Computed values

crystal	case	functional	remark	result
β-Ga₂O₃ (space group C2/m) doped with 1.6×10²¹ cm⁻³ In (4.17% substitution on the Ga sublattice)	periodically repeated neutral dopants, site with 6 O neighbors and point symmetry m, r2SCAN lattice constants of the pristine host, no SOC	DFT (r2SCAN)	the same calculation in HSE06 missed its lab check	calculated change in the band gap on doping (between the host-like band edges) 0.029 eV
cubic yttrium oxide	Hᵢ–Hᵢ, most favourable atomic arrangement for each defect charge	DD-r2SCAN	not checked against measurements	relaxation volume (charge 0) 5.2 Å³; slope of the formation energy with tensile biaxial strain in the (001) plane (charge 0, minimum over orientations) -67 meV/%; slope of the formation energy with tensile biaxial strain in the (001) plane (charge 0, maximum over orientations) -17 meV/%; slope of the formation energy with tensile strain under uniaxial stress along [110] (charge 0, minimum over orientations) -48 meV/%; slope of the formation energy with tensile strain under uniaxial stress along [110] (charge 0, maximum over orientations) -2 meV/%
short-circuited SrRuO₃/BaTiO₃/SrRuO₃ (001) capacitor with a tetragonal P4mm film and SrO-terminated electrodes	17 cation planes thick, ending in TiO2, cubic perovskite SrRuO3 strained to fit the film, abrupt single-domain model, with Al in place of all the outermost cations at its top interface, polarized toward the top interface, reached by spontaneous reversal from the opposite polarity	LDA on r2SCAN+rVV10 geometries	not checked against measurements; sensitive to spin	out-of-plane electric field in the film (negative if it opposes the polarization) -0.2 MV/cm
clean Ru(0001)	HfCl4 adsorbed on a full inhibitor layer of hexafluoroacetylacetone (enol) (bound by Hhfac → C5HO2F6* + ½ H2; 2.5 per nm²), less one molecule per cell,, in-plane cell area 1.57 nm²	transition-state theory on rev-vdW-DF2//r2SCAN+rVV10	not checked against measurements; with estimated vibrations	Arrhenius activation energy of molecular desorption (250 °C) 2.36 eV; log10 of the rate constant of molecular desorption in s⁻¹ (150 °C) -10.5; log10 of the rate constant of molecular desorption in s⁻¹ (250 °C) -5.1; log10 of the rate constant of molecular desorption in s⁻¹ (350 °C) -1.5